Simulation summary

Compound	Space group	System	experiment	Theory	Ionization potential [eV]
Zn2SiO4-III	Pnma	(011) surface, ending in O over Zn, O and ZnO, from the bulk band edges	-	HSE	8.39
ZnTe	P6422	(10-12) surface, ending in ZnTe over ZnTe and ZnTe, from the bulk band edges	ZnTe (F-43m): ionisation energy = 5.79 eV	HSE	5.54
(100)-oriented tetragonal SrS₂ surface	No. 140	outermost layer S, subsurface Sr, from the bulk band edges	-	HSE	4.93
Ca2SnS4	Pnma	(010) surface, ending in half a plane of Ca over S, from the bulk band edges	-	r2SCAN+rVV10	6.04
Mg2C	Fm-3m	(111) surface, ending in Mg over C, from the bulk band edges	-	HSE	3.24
(0001)-oriented rhombohedral Cu₃VSeS₃ surface	No. 160	outermost layer 3 Cu, subsurface SeS₃, from the bulk band edges	-	r²SCAN	5.89
(01-12)-oriented rhombohedral Cu₄SnP₁₀ surface	No. 160	outermost layer a half layer of CuP₂, subsurface Cu₂P₂, from the bulk band edges	-	r²SCAN	5.45
SrAs2O6	P-31m	(10-10) surface, ending in 2 O over As, from the bulk band edges	-	r²SCAN	8.96
(20-1)-oriented monoclinic Ag₂CuFeF₇ surface	No. 15	outermost layer a half layer of F, subsurface F and F, from the bulk band edges	-	HSE	7.46
(1-11)-oriented triclinic Zr₃(AsO₄)₄(O₂)₂ surface	No. 2	outermost layer O (out of 3 O), subsurface 2 O (out of 3 O) and O, from the bulk band edges	-	r²SCAN	7.44
(110)-oriented monoclinic NiSiO₃ surface	No. 15	outermost layer O, subsurface Ni and O, from the bulk band edges	-	HSE	8.36
(10-14)-oriented rhombohedral CrBO₃ surface	No. 167	outermost layer O, subsurface CrBO, from the bulk band edges	-	r2SCAN+U	6.91
CuPt-ordered In2AsP	R3m	(11-20) surface, ending in In2AsP over In2AsP, from the bulk band edges	-	HSE	5.30
TeSe5	C2	(20-1) surface, ending in half a plane of Te over Se, from the bulk band edges	-	r2SCAN+rVV10	5.05
Hf3GeO8	I-42m	(112) surface, ending in 2 O over O, from the bulk band edges	-	HSE	8.59
(11-1)-oriented monoclinic Ba₂LaNbO₆ surface	No. 12	outermost layer O, subsurface LaNbO₂, from the bulk band edges	-	r²SCAN	5.26
Zr2O(PO4)2	Cmce	(100) surface, ending in 2 O over Zr2O5P2, from the bulk band edges	-	r²SCAN	8.16
BaS3	P21212	(111) surface, ending in S over Ba, from the bulk band edges	-	HSE	5.14
(110)-oriented tetragonal Al₂BiSb surface	No. 122	outermost layer Al₂BiSb, subsurface Al₂BiSb, from the bulk band edges	-	HSE	4.89
(10-2)-oriented monoclinic Sr₂GaWO₆ surface	No. 14	outermost layer a half layer of Ga, subsurface O, from the bulk band edges	-	r2SCAN+U	3.98
(100)-oriented orthorhombic SrCaCrF₇ surface	No. 62	outermost layer F, subsurface CaF₄, from the bulk band edges	-	HSE	8.05
(001)-oriented triclinic Ag₂F₅ surface	No. 2	outermost layer F, subsurface F and F, from the bulk band edges	-	r²SCAN	9.07
monoclinic AgHfO(PO₄)	No. 15	(110) surface, outermost layer Ag (out of AgP), subsurface O, P (out of AgP) and O, from the bulk band edges	-	r²SCAN	6.31
(010)-oriented monoclinic RbNaTiO₃ surface	No. 15	outermost layer Rb, subsurface O, from the bulk band edges	-	HSE	5.04